DFT results

In experiments on Sc2O3 (cubic, Ia-3), the band gap is 6.0 eV. Sc2O3 (Pbcn, orthorhombic) was studied in DFT-LDA, where its computed electronic band gap equals 3.56 eV.
TiCu (Pmma, orthorhombic) was studied in r2SCAN+SOC, where its computed electronic band gap equals 0.00 eV.
SnTaGe2 (Pmc21) was studied in HSE12, where its computed electronic band gap equals 0.00 eV.
In2GaP3 (I-4m2, tetragonal) (P = 1 GPa) was studied in PBEsol0, where its computed electronic band gap equals 2.24 eV.
Within DFT (PBEsol), Pb4ZnS2Te3 (R3m, rhombohedral) is found to have a computed electronic band gap of 0.61 eV.
Within HSE06+D3, CBiO3 (R-3m) is found to have a computed electronic band gap of 2.60 eV.
Ga3BP3Sb (Amm2) (on the lattice of Al3BP3Sb) was studied in HSEsol+SOC, where its computed electronic band gap equals 1.34 eV.
Ti5AlC2 (P-6m2, hexagonal) (constrained to the Zr5AlC2 lattice) was studied in OFR2, where its computed electronic band gap equals 0.00 eV.
Mn2VAl3 (P4/mmm, tetragonal) was studied in PBEsol+SOC, where its computed electronic band gap equals 0.00 eV.
Within LDA (VWN), HfPtS2Se2 (P-3m1) is found to have a computed electronic band gap of 0.29 eV.
Within HSEsol, CdZn7Se2Te6 (Pmm2) (-1.6% biaxial strain in the (010) plane) is found to have a computed electronic band gap of 1.75 eV.
Mg2Zn2SSe3 (P3m1) was studied in HSE06 hybrid DFT, where its computed electronic band gap equals 2.73 eV.
Within GW (G0W0@HSE06), Bi4As2Se3S (Cm) (remark: doubtful: the step to a band edge, which was taken from another method's bands, may not hold here) is found to have a computed electronic band gap of 0.67 eV.
Mg2GeSiP4 (I-4, tetragonal) (constrained to the Mg2SnSiP4 lattice) was studied in HSE06 hybrid DFT, where its computed electronic band gap equals 2.30 eV.
Ca2Rh (I4/mcm) was studied in DFT-LDA, where its computed electronic band gap equals 0.00 eV.
Within DFT-LDA, Na3TaO4 (C2/m, monoclinic) is found to have a computed electronic band gap of 2.35 eV.